Simulation summary

Compound; Case; Functional; Remark; Result
glassy SiO2 of low density; one H2O molecule; transition-state theory on r2SCAN+rVV10; "not checked against measurements; the glass is a bond-switching model; may hold only below about 10^5 Pa; uncertain by an order of magnitude or more; a real film may be far more permeable; in some cells what the saddle joins is unconfirmed, or a lower path may be missing, or the top is approximate, as no saddle converged, or one of the path's saddles is unconfirmed, so the barrier may be too low"; log10 permeability in mol/(m s Pa) at 25 °C (dilute-gas limit, median of 5 cells) -10.7
organosilicate glass (SiCOH) with CH3/Si = 2/3 (Si27C18O45H54 model); one CH4 molecule; transition-state theory on r2SCAN+rVV10; "not checked against measurements; the glass is a bond-switching model; uncertain by an order of magnitude or more; a real film may be far more permeable; in some cells the gas only turns or shifts at the saddle, or one of the path's saddles is unconfirmed, so the barrier may be too low, or a lower path may be missing, or the top is approximate, as no saddle converged, or what the saddle joins is unconfirmed, or the barrier is only a lower bound for its path"; "log10 permeability in mol/(m s Pa) at 25 °C (dilute-gas limit, median of 5 cells) -17.7; log10 permeability in mol/(m s Pa) at 200 °C (dilute-gas limit, median of 5 cells) -16.4; log10 permeability in mol/(m s Pa) at 400 °C (dilute-gas limit, median of 5 cells) -15.7"
vitreous Ta2O5; one H2 molecule; transition-state theory on rev-vdW-DF2 on r2SCAN+rVV10 geometries; "not checked against measurements; a learned potential made the glass; uncertain by an order of magnitude or more; a real film may be far more permeable; in some cells a lower path may be missing, or the top is approximate, as no saddle converged"; "log10 permeability in mol/(m s Pa) at 25 °C (dilute-gas limit, median of 5 cells) -36.5; log10 permeability in mol/(m s Pa) at 200 °C (dilute-gas limit, median of 5 cells) -28.1; log10 permeability in mol/(m s Pa) at 400 °C (dilute-gas limit, median of 5 cells) -23.8"
non-crystalline silicon oxycarbide containing 9 atom % C but no H (simulation cell Si42C10O64); one HF molecule; transition-state theory on r2SCAN+rVV10; "not checked against measurements; the glass is a bond-switching model; for the intact gas, which may also react with the glass; uncertain by an order of magnitude or more; a real film may be far more permeable; in some cells a lower path may be missing, or one of the path's saddles is unconfirmed, so the barrier may be too low"; "log10 permeability in mol/(m s Pa) at 200 °C (dilute-gas limit, median of 5 cells) -13.4; log10 permeability in mol/(m s Pa) at 400 °C (dilute-gas limit, median of 5 cells) -13.9; log10 permeability in mol/(m s Pa) at 900 °C (dilute-gas limit, median of 5 cells) -14.2"